First-principles data

Compound; Space group; Case; Method; Result
K2NiF4-type calcium orthogermanate; -; ε_[110] = +0.5%, uniaxial; HSE06; average lateral strain -0.108 %
orthorhombic Ni2MgO3; Cmmm; -; r2SCAN; "electronic density of states near the Fermi level (within about 0.2 eV) 0.426 states/eV per atom; spin polarization ratio near the Fermi energy -39.18 %; maximum site-projected spin moment 0.634 μB"